ordered SnSi0.5Ge2.5C (#8), ε_biax = +1% in the (001) plane by DFT (r2SCAN) -> atomic volume 19.9 Å3/atom
phenanthrene (C14H10) by SOGGA (remark: doubtful) -> CBM effective mass 3.17 m0